- KV4O9 in Pc: derived from the filling of voids (a learned potential's choice of filling) Li intercalation capacity 68 mAh/g
- FeVSbO6 in P42nm: derived from the filling of voids (a learned potential's choice of filling) Li intercalation capacity 158 mAh/g
- NiGaO3 in P-1: derived from the filling of voids (a learned potential's choice of filling) Li intercalation capacity 74 mAh/g
- Ba3FeSbO7 in I4mm: derived from the filling of voids (a learned potential's choice of filling) Li intercalation capacity 38 mAh/g